Computed values

Task: estimate the r²SCAN result for Fe2Pb in #164.
Answer: magnetic moment 1.81 μB/atom

Q: What does WC give for MoFeCoGe in #216?
A: The magnetic moment is 0.68 μB/atom.

Task: estimate the rVV10 result for RhMnNi2Se8 in C2/m (remark: not the ground state).
Answer: magnetic moment 0.22 μB/atom

Task: estimate the r²SCAN result for FeCo3Pd3 in #8.
Answer: magnetic moment 1.38 μB/atom